DFT results

Formula  Symmetry  Functional  Result
TiV15O24  P1  r2SCAN+U shifted to the HSE06 gap  refractive index at 589 nm in a direction 38° from the b axis 2.45; refractive index for 589 nm light polarised at an angle of 35° to the a-axis 3.05; refractive index (589 nm, 56° from c) 3.16
Li2 O1 S2 Ti1  No. 14  HSE06  theoretical Eg (direct) 3.44 eV; theoretical band gap with SOC 3.32 eV
Al3 Ti2 Zr1  No. 65  r2SCAN  density of states at the Fermi energy 0.48 per eV per atom
Ti3VSe6  R-3  r2SCAN  principal component of the electric field gradient at the vanadium site -0.33 ×10²¹ V/m²; V quadrupolar asymmetry parameter ηQ 0.00; V NQCC (absolute value) 0.410 MHz; highest ν_NQR(V) 0.088 MHz; principal component of the electric field gradient at the selenium site 3.21 ×10²¹ V/m²; Se quadrupolar asymmetry parameter ηQ 0.51
C9H13ClN2O6  No. 4  r2SCAN  r2SCAN band gap without spin-orbit coupling 2.89 eV
Co1 Ta1 V1  No. 74  r2SCAN  DOS at the Fermi level (SOC included) 1.00 per eV per atom; cohesive energy with SOC 5.76 eV atom⁻¹
Bi2 Mg2 Sr1  No. 139  r2SCAN+rVV10  E(VB) − E(VB−1) 0.67 eV
Br2 Pu1  No. 164  r2SCAN+rVV10  ε2 at 3 eV excluding the intraband (Drude) term 0.77; ε2 at 5 eV excluding the intraband (Drude) term 2.8
C16H22ORu  P-1  r2SCAN+rVV10 shifted to the HSE06 gap  direct absorption onset at α = 1 μm⁻¹ 4.51 eV; theoretical optical absorption onset relative to Eg 0.00 eV; direct absorption onset at α = 10 μm⁻¹ 4.70 eV; optical absorption coefficient for vertical transitions at a wavelength of 589 nm 0.00 per μm; ideal solar cell efficiency η (thickness L = 0.5 μm, direct absorption) 0.0 %
Cs2OsO2Br4  I4/mmm  r2SCAN+rVV10  heat of formation -1.3 eV atom⁻¹
SnV2O6  C2/m  r2SCAN  maximum ρλ over the transport axes 352 ×10⁻¹⁶ Ω m²; transport spin polarization 100 %
Ti3Si  P63/mmc  r2SCAN  n(Ti 3d) per atom summed over filled states 3.0; band center ε_3d − EF of occupied Ti states -1.61 eV; n(Si 3p) per atom summed over filled states 3.3; band center ε_3p − EF of occupied Si states -3.49 eV
Mo1 Ni1 P2 Sr1  No. 119  r2SCAN  average Sr Bader charge 1.45 e; average Mo Bader charge 0.70 e; average Ni Bader charge 0.01 e; average P Bader charge -1.07 e
La1 Pr1 S4 Tl2  No. 10  r2SCAN+rVV10 shifted to the HSE06 gap  refractive index n (λ → ∞) 2.56; clamped-ion dielectric permittivity ε(∞) 6.53; real part of the complex refractive index at 589 nm 2.74; Δn (long-wavelength limit) 0.008; birefringence Δn at 589 nm 0.012; direct absorption onset at α = 1 μm⁻¹ 3.11 eV
ScCoC2  P4/nmm  r2SCAN  n(Sc 3d) per atom summed over filled states 1.8; band center ε_3d − EF of occupied Sc states -3.18 eV; n(Co 3d) per atom summed over filled states 7.8; band center ε_3d − EF of occupied Co states -2.21 eV; n(C 2p) per atom summed over filled states 3.3; band center ε_2p − EF of occupied C states -5.12 eV
Ra2Mn2OSe2F2  I4/mmm  r2SCAN  principal component of the electric field gradient at the radium site -4.96 ×10²¹ V/m²; Ra quadrupolar asymmetry parameter ηQ 0.00; principal component of the electric field gradient at the manganese site -6.42 ×10²¹ V/m²; Mn quadrupolar asymmetry parameter ηQ 0.16; Mn NQCC (absolute value) 51.2 MHz; highest ν_NQR(Mn) 15.3 MHz
Ni14 V1 Zn1  No. 123  r2SCAN  V 3d PDOS at EF (states/eV/V atom) 0.93; Ni 3d PDOS at EF (states/eV/Ni atom) 1.00; Zn 3d PDOS at EF (states/eV/Zn atom) 0.012
Ag2 Hf1 S3  No. 12  r2SCAN  pressure coefficient of the band gap dE_g/dP -22.8 meV/GPa; theoretical band gap volume deformation potential 1.59 eV; theoretical derivative of the smallest direct gap with respect to ln V 1.65 eV; modulus of hydrostatic compression 69.7 GPa
Ba2GdCmO6  Fm-3m  r2SCAN  absolute local spin moment on Gd including SOC 6.74 μ_B; Cm spin moment magnitude (with SOC) 4.82 μ_B
BaPd2Sb  Pmmn  r2SCAN+rVV10  heat of formation -0.8 eV atom⁻¹
Au1 Ga5 Sc6  No. 65  r2SCAN  CIE L* 79; colour parameter a* 0.00; CIELAB b* 3; chroma in the CIE L*a*b* colour space 3
Rh3IrCu  P-1  r2SCAN  average Rh Bader charge -0.03 e; average Ir Bader charge -0.17 e; average Cu Bader charge 0.26 e
Ag2 F4 O2 W1  No. 60  r2SCAN  E_hull 0.0 meV atom⁻¹; E_coh 4.55 eV atom⁻¹; crystallographic density Dx 6.15 g/cm3; formation enthalpy with spin-orbit coupling -1.994 eV atom⁻¹
Ca2 Co2 Ni15  No. 166  r2SCAN  saturation magnetisation μ_0M_s 0.63 T; degree of spin polarisation at the Fermi energy -70 %
Co1 O6 Pb2 Zn1  No. 146  r2SCAN+U  density of states at the Fermi energy 0.033 per eV per atom
La1 Pt1 Zn1  No. 187  r2SCAN  n(La 5d) per atom summed over filled states 2.3; band center ε_5d − EF of occupied La states -2.58 eV; n(La 4f) per atom summed over filled states 0.2; band center ε_4f − EF of occupied La states -2.04 eV; n(Pt 5d) per atom summed over filled states 9.1; band center ε_5d − EF of occupied Pt states -3.24 eV
Ba1 Rh1  No. 62  r2SCAN  heat of formation -0.2 eV atom⁻¹
Ag1 Mg2 Y1  No. 63  r2SCAN  ε2 at 3 eV excluding the intraband (Drude) term 3.9; ε2 at 5 eV excluding the intraband (Drude) term 4.9
Ag3 Al3 Zn2  No. 2  r2SCAN  ε2 at 0.5 eV excluding the intraband (Drude) term 133; ε2 at 0.75 eV excluding the intraband (Drude) term 87; ε2 at 1 eV excluding the intraband (Drude) term 50; ε2 at 1.25 eV excluding the intraband (Drude) term 36; ε2 at 1.5 eV excluding the intraband (Drude) term 28; ε2 at 2 eV excluding the intraband (Drude) term 18
Ag4 Cu3  No. 139  r2SCAN  maximum ρλ over the transport axes 9.18 ×10⁻¹⁶ Ω m²
C14 HoOs2  -  r2SCAN  maximum ρλ over the transport axes 12.8 ×10⁻¹⁶ Ω m²
Ag2 Fe1 Mn2 O12 P3  No. 5  r2SCAN+U shifted to the HSE06 gap  refractive index n (λ → ∞) 1.91; clamped-ion dielectric permittivity ε(∞) 3.66; real part of the complex refractive index at 589 nm 2.03; Δn (long-wavelength limit) 0.056; birefringence Δn at 589 nm 0.207; direct absorption onset at α = 1 μm⁻¹ 1.94 eV